Simulation summary

SiO2 (amorphous, 1.4 free OH/nm²), one impact of a neutral 25 eV Kr atom, incident along the normal, aimed at a point 0.1 Å from the highest Si atom, on a line that passes 1.28 Å from O at the top and 1.96 Å from H 0.1 Å above the top, slab at 0 K
functional: r2SCAN molecular dynamics
remark: the total energy wasn't well conserved; one trajectory, not a mean; a learned potential made the glass
greatest recoil energy of any of the slab's O atoms: 4.39 eV
greatest recoil energy of any of the slab's Si atoms: 4.10 eV
greatest recoil energy of any of the slab's H atoms: 0.45 eV